DFT results

amorphous InGaZnO4 of low density (5.24 g/cm³), 15 O atoms (those within 4 Å of the defect) at an O vacancy holding one H (charge -1; as H on metal; the missing O was bonded to 2 In and 2 Zn; nearest metals In at 1.5 Å, In at 2.1 Å, Zn at 2.5 Å, Zn at 2.6 Å and Ga at 3.9 Å) by r2SCAN (remark: not checked against measurements; a learned potential made the glass; metals trap two of the electrons, and in HSE06 such forms are almost never as stable as charge +1; without the cell's charged background, about 0.2 eV higher per unit of positive charge) => average initial-state O 1s core-level binding energy shift relative to the same atoms in the defect-free structure -0.19 eV